Simulation summary

Calculations on the recoil ejection of O from the surface of bare amorphous HfO2 (kick along the outward normal to the O atom, which has 3 O-Hf bonds to the surface and lies 1.21 Å below the highest atom, 1.19 nm² cell at 0 K, one trajectory after a recoil of 11.13 eV) with r²SCAN molecular dynamics (remark: a learned potential made the glass) yield a gain in potential energy (at 59.83 fs) of 9.23 eV and a gain in potential energy (at 77.35 fs) of 9.54 eV. Calculations on the recoil ejection of Br from the surface of initially bare Al(111), then modified (added Br: 3.6 per nm²) (kick along the outward normal to the Br atom, which has 1 Br-Al bond to the surface and is outermost, 0.83 nm² cell at 0 K, one trajectory after a recoil of 3.5 eV) with r²SCAN molecular dynamics yield a gain in potential energy (at 21.15 fs) of 0.59 eV, a gain in potential energy (at 39.6 fs) of 1.12 eV, a gain in potential energy (at 66.87 fs) of 1.51 eV, a gain in potential energy (at 107.4 fs) of 1.70 eV, a gain in potential energy (at 150.17 fs) of 2.18 eV and a gain in potential energy (at 193.02 fs) of 3.02 eV. With r²SCAN molecular dynamics, we obtain for one impact of a neutral 25 eV Ar atom on Si(111), with one H on each top Si atom, after 7.8 exchanges per nm² of H for Cl (incident along the normal, on a line that passes 1.72 Å from Cl 2.1 Å above the top and 1.72 Å from Si at the top, slab at 0 K, depths below the host's highest atom, negative above it) (remark: one trajectory, not a mean) a gain in potential energy (at 32.9 fs) of 5.41 eV, a gain in potential energy (at 40.5 fs) of 3.91 eV, a gain in potential energy (at 79.9 fs) of 14.67 eV, a gain in potential energy (at 196.3 fs) of 15.40 eV, a gain in potential energy (at 361.3 fs) of 12.55 eV and a gain in potential energy (at 529.3 fs) of 11.01 eV. With r²SCAN molecular dynamics, we obtain for the recoil ejection of SiO3 from the surface of β-Si$_{3}$N$_{4}$ (10$\bar{1}$0) slab, initially bare and then modified by exchanging 2 N for 3 O (6.0 per nm²) (SiO$_{3}$ kicked as a unit along the outward surface normal, shared ligands included, bound by 1 Si-O and 3 O-Si bonds, Si 2.42 Å below the topmost atom, 1.32 nm² supercell, T = 0 K, one 29.67 eV recoil trajectory) a gain in potential energy (at 78.81 fs) of 22.41 eV, a gain in potential energy (at 117.92 fs) of 21.76 eV, a gain in potential energy (at 119.51 fs) of 21.76 eV, a gain in potential energy (at 127.41 fs) of 21.64 eV and a gain in potential energy (at 164.07 fs) of 21.73 eV.